Computed values

transition-state theory on optB88-vdW//r2SCAN+rVV10 (no better than guessing on published processes) gives the initial uptake of (2,4-dimethylpentadienyl)(ethylcyclopentadienyl)ruthenium after the inhibitor ethanol (100 Pa; a layer with a one-molecule gap in each cell wherever it stays) on bare TiN(100) versus amorphous SiO2 with 4.1 OH per nm² (precursor at 10 Pa) (remark: r2SCAN+rVV10 missed its lab check on sticking probabilities; first steps on ideal surfaces, not a film's selectivity; one patch of a glass that a learned potential made; the limits are for a further step that takes 1 s or no time; the slab has a lower form; this approach missed its lab check on selectivity; uptake on SiO2 is rough; uptake on TiN(100) is rough) a lower limit of log10 of the uptake rate on TiN(100) over that on SiO2 (150 °C) of -46.5 and a upper limit of log10 of the uptake rate on TiN(100) over that on SiO2 (150 °C) of -42.3.